crystal	symmetry	method	result
CsRb3K2Bi2	P3m1	r2SCAN+rVV10	nearest neighbours (K–Bi) 3.60 Å; nearest neighbours (Rb–Bi) 3.81 Å; nearest neighbours (Cs–Rb) 3.84 Å; nearest neighbours (Rb–Rb) 3.85 Å
Rb3CrCl6	R-3c	r2SCAN+U+rVV10	nearest neighbours (Cr–Cl) 2.38 Å; nearest neighbours (Rb–Cl) 3.25 Å
WMoSi4	P4/mmm	DFT (r2SCAN)	nearest neighbours (Si–Si) 2.57 Å; nearest neighbours (Mo–Si) 2.61 Å; nearest neighbours (W–Si) 2.61 Å
Mo2NiP3	C2/m	DFT (r2SCAN)	nearest neighbours (Ni–P) 2.25 Å; nearest neighbours (Mo–P) 2.40 Å
TaV₃Mn₄	Pmmm	DFT (r2SCAN)	nearest neighbours (V–Mn) 2.55 Å; nearest neighbours (Ta–Mn) 2.60 Å
Y₆AgSi₂S₁₄	P1	DFT (r2SCAN)	nearest neighbours (Si–S) 2.10 Å; nearest neighbours (Ag–S) 2.56 Å; nearest neighbours (Y–S) 2.72 Å
Rb₄LaNp₃S₈	R-3m	r2SCAN+rVV10	nearest neighbours (Np–S) 2.84 Å; nearest neighbours (La–S) 2.89 Å; nearest neighbours (Rb–S) 3.31 Å
MnNi15Sn4	P4/mmm	DFT (r2SCAN)	nearest neighbours (Mn–Ni) 2.50 Å; nearest neighbours (Ni–Ni) 2.50 Å; nearest neighbours (Ni–Sn) 2.60 Å
RbK₂CdBr₅	I4/mcm	r2SCAN+rVV10	nearest neighbours (Cd–Br) 2.58 Å; nearest neighbours (K–Br) 3.21 Å; nearest neighbours (Rb–Br) 3.69 Å
CrCm₂N₄	Pnma	DFT (r2SCAN)	nearest neighbours (Cr–N) 1.71 Å; nearest neighbours (Cm–N) 2.33 Å
LiMgTl	P63/mmc	DFT (r2SCAN)	nearest neighbours (Li–Tl) 2.79 Å; nearest neighbours (Mg–Mg) 3.05 Å
NiScF6	R-3	r2SCAN+U	nearest neighbours (Ni–F) 1.89 Å; nearest neighbours (Sc–F) 2.02 Å
YCu2Zn2	I4/mmm	DFT (r2SCAN)	nearest neighbours (Cu–Zn) 2.42 Å; nearest neighbours (Y–Cu) 3.04 Å
Mg₂CoRuGe₂	Ibam	DFT (r2SCAN)	nearest neighbours (Co–Ge) 2.39 Å; nearest neighbours (Ru–Ge) 2.46 Å; nearest neighbours (Mg–Co) 2.76 Å
K₂RuCl₆	C2/m	r2SCAN+rVV10	nearest neighbours (Ru–Cl) 2.30 Å; nearest neighbours (K–Cl) 3.25 Å
CsTlUCl6	P-31c	r2SCAN+U	nearest neighbours (U–Cl) 2.64 Å; nearest neighbours (Tl–Cl) 3.26 Å; nearest neighbours (Cs–Cl) 3.52 Å
K₃Mn₂SnCl₉	P-3m1	r2SCAN+U+rVV10	nearest neighbours (Mn–Cl) 2.48 Å; nearest neighbours (Sn–Cl) 2.75 Å; nearest neighbours (K–Cl) 3.38 Å
K₂YNpS₄	P2/m	r2SCAN+rVV10	nearest neighbours (Y–S) 2.76 Å; nearest neighbours (Np–S) 2.81 Å; nearest neighbours (K–S) 3.16 Å
C11H9NO4	P21	r2SCAN+rVV10	nearest neighbours (H–O) 0.99 Å; nearest neighbours (C–H) 1.08 Å; nearest neighbours (C–O) 1.21 Å; nearest neighbours (C–C) 1.38 Å; nearest neighbours (C–N) 1.39 Å
Na₆ZnF₈	Fm-3m	DFT (r2SCAN)	nearest neighbours (Zn–F) 2.04 Å; nearest neighbours (Na–F) 2.29 Å
La₃Ni₇Rh₂	R-3m	DFT (r2SCAN)	nearest neighbours (Ni–Ni) 2.51 Å; nearest neighbours (Ni–Rh) 2.53 Å; nearest neighbours (La–Ni) 2.89 Å; nearest neighbours (La–Rh) 2.92 Å
La₃Zn₂In	P4/mmm	DFT (r2SCAN)	nearest neighbours (La–Zn) 3.23 Å; nearest neighbours (La–In) 3.44 Å
C₂₄H₂₀O₁₀S₂	P-1	r2SCAN+rVV10	nearest neighbours (H–O) 1.00 Å; nearest neighbours (C–H) 1.08 Å; nearest neighbours (C–O) 1.31 Å; nearest neighbours (C–C) 1.37 Å; nearest neighbours (O–S) 1.46 Å
Sc7Rh2Te2	Imm2	DFT (r2SCAN)	nearest neighbours (Sc–Rh) 2.64 Å; nearest neighbours (Sc–Te) 2.94 Å